formula	space group	case	functional	remark	result
NiBF₅	No. 15	S_F (site 1 of 3), 1-in-20 replacement	BEEF-vdW	not the ground state	calculated largest gap near E_F 0.661 eV; calculated gap between the highest occupied and lowest unoccupied levels 0.661 eV
ordered In₀.₆Ga₀.₄Sb	No. 119	-	optPBE-vdW	doubtful: it includes the strain energy of another functional's geometry	enthalpy of formation -0.10 eV/atom
B1 titanium(IV) carbide	-	Cl_C, 1-in-27 replacement	MS0	-	DOS near E_F (about ±0.4 eV) 0.173 states/eV per atom
Ti3Ga	Pm-3n	neutral Ti vacancy, 32-atom cell	r²SCAN	-	average outward displacement of the defect's nearest neighbors -0.008 Å; displacement d_max of the most displaced host atom 0.183 Å